We ran GLLB-SC on a 2D form of W3MoTe8 and found that its calculated E_g^dir is 1.665 eV.

When Ge2SbInSe5 (P3m1, #156) is calculated with HSE06, the calculated E_g^dir is 0.171 eV.